Computed values

According to r2SCAN+U, Sr3LaTi2O8 [P1] has a C11 of 190 GPa, a C12 of 80.3 GPa, a C13 of 103 GPa, a C22 of 199 GPa, a C23 of 100 GPa and a C33 of 236 GPa.

According to r2SCAN+rVV10, C26H10F2N4Se2 [P-1] has a C24 of 0.1 GPa, a C25 of -1.7 GPa, a C26 of 4.8 GPa, a C34 of -0.9 GPa, a C35 of -5.7 GPa and a C36 of 5.0 GPa.

According to DFT-r2SCAN, Gd6IrO12 [R-3] has a C15 of 1.1 GPa.

At the DFT-r2SCAN level, GaCaBa [I4mm] shows a C11 of 43.5 GPa, a C12 of 12.1 GPa, a C13 of 13.5 GPa, a C33 of 28.5 GPa, a C44 of 14.0 GPa and a C66 of 22.1 GPa.

According to DFT-r2SCAN, Zr3CrS6 [R-3] has a C11 of 140 GPa, a C12 of 33.5 GPa, a C13 of 23.1 GPa, a C33 of 89.3 GPa, a C44 of 35.0 GPa and a C14 of -0.4 GPa.

At the DFT-r2SCAN level, PdSr2BaO5 [Immm] shows a C44 of 67.4 GPa, a C55 of 56.9 GPa and a C66 of 29.8 GPa.

According to DFT-r2SCAN, MoSi2-type CuHf2 [I4/mmm] has a C11 of 215 GPa, a C12 of 73.6 GPa, a C13 of 96.3 GPa, a C33 of 178 GPa, a C44 of 71.0 GPa and a C66 of 52.9 GPa.

According to DFT-r2SCAN, Zn2Ag4Ba3 [C2/m] has a C46 of 1.1 GPa.

According to DFT-r2SCAN, Zn9Ti2Hf [R-3m] has a C11 of 205 GPa, a C12 of 76.8 GPa, a C13 of 73.2 GPa, a C33 of 205 GPa, a C44 of 79.3 GPa and a C14 of 1.5 GPa.

At the DFT-r2SCAN level, GaZr4C2 [Cmcm] shows a C44 of 88.0 GPa, a C55 of 117 GPa and a C66 of 141 GPa.

According to r2SCAN+rVV10, USr2Tl3Se6 [C2/m] has a C44 of 23.2 GPa, a C55 of 25.0 GPa, a C66 of 20.1 GPa, a C15 of -8.4 GPa, a C25 of 9.1 GPa and a C35 of 1.0 GPa.

According to DFT-r2SCAN, Ru3Sr2O10 [P-1] has a C24 of -0.8 GPa, a C25 of 2.3 GPa, a C26 of -6.9 GPa, a C34 of 40.0 GPa, a C35 of 1.7 GPa and a C36 of -3.6 GPa.